Co2RuTa (P4/mmm); r²SCAN; shear modulus 124 GPa; Young's modulus 313 GPa
V12WN3 (P-1); r²SCAN; volume 12.0 Å³/atom
AsCd8Hg3MoSe3Te8 (P1), (1 0 1) surface plane; r²SCAN+rVV10; surface energy 0.35 J/m2
Cu11Ga4Zn (Pmm2); r²SCAN; shear modulus 52 GPa; Young's modulus 139 GPa
vaterite lutetium borate (C2/c); r²SCAN; hole self-trapping energy 0.48 eV; depth of the self-trapped hole's level 1.92 eV; depth of the level of a hole self-trapped on O 1.92 eV
As2F6Hg6SiTe2 (P3m1); r²SCAN+rVV10; theoretical band gap 2.43 eV
As3GeV2 (Cm); r²SCAN; shear modulus 82 GPa; Young's modulus 195 GPa
Al2CsGaGeIr4 (P4/nmm), (0 0 1) surface plane; r²SCAN+rVV10; surface energy 0.14 J/m2
Cs2AuH2 (I4/mmm); r²SCAN+rVV10 (remark: the magnetic order is undecided); largest atomic moment 0.02 μB; magnetisation 0.03 T; size of the spin polarisation at Fermi level 29 %
C2I2O2Os (P-1); r²SCAN+rVV10; net moment 0.00 μB/atom
BiLa2Ni (Pnma), (1 0 2) surface plane, ISPIN = 1; GGA-PBEsol; surface energy 0.90 J/m2
BiO2 (bismuth dioxide) (P4/m); r²SCAN+rVV10; theoretical band gap 1.08 eV; vs measured: BiO2 (monoclinic, C2/c): optical gap = 2.0 eV (powder, UV-Vis diffuse reflectance)
WO3 (tungsten trioxide) (I23); r²SCAN+U; density 7.21 g/cm³; energy above competing phases -56 meV/atom; vs measured: WO3 (monoclinic, P21/c): density = 7.2 g/cm³
Ca3O4V (Cmmm); r²SCAN+U; density 3.85 g/cm³; energy above competing phases 41 meV/atom
GdB2 (P6/mmm); r²SCAN; bulk modulus 150 GPa
Ba2AcZr3AsO8 (P4/nmm); r²SCAN; net moment 0.00 μB/atom
AlBiO6W (P3); r²SCAN; net moment 0.00 μB/atom
orthorhombic samarium aluminate, (1 2 0) surface plane; r²SCAN; surface energy 1.76 J/m2
Nb2PbSeTa2 (Pmma); r²SCAN; net moment 0.00 μB/atom
Tl4V2O7 (P-3m1); HSE; theoretical band gap 3.25 eV
B2O6SnZr (R-3); r²SCAN+rVV10; volume 12.0 Å³/atom
Cs4Bi2O5 (Cmcm); r²SCAN+rVV10; net moment 0.00 μB/atom
KO2Sb (C2/c), (0 1 0) surface plane; r²SCAN; surface energy 0.17 J/m2
Cu2O4Zn (I41/amd); r²SCAN+U; net moment 0.00 μB/atom
F2N8Y6Zr3 (R-3m); r²SCAN+rVV10; net moment 0.00 μB/atom
Co2GeNaO8Pt (C2/m); r²SCAN; density 5.54 g/cm³; energy above competing phases 39 meV/atom; cohesive energy 4.60 eV/atom; states at Fermi level 0.11 per eV per atom
Cr2N (dichromium nitride) (Pbcn); r²SCAN; net moment 0.00 μB/atom
AsBr8Cl24I12Sb3 (P1); rev-vdW-DF2; volume 33.3 Å³/atom
Al2Ni8Si (P4/mmm); r²SCAN; bulk modulus 198 GPa
Li7Na2Sb3 (P-3m1); optB86b-vdW; net moment 0.00 μB/atom
Ag3S6Sc2Y (P31m); HSE; theoretical least direct gap 3.04 eV; theoretical band gap with spin-orbit coupling 2.65 eV
K2PdSi5S12 (P4/n); r²SCAN; volume 26.9 Å³/atom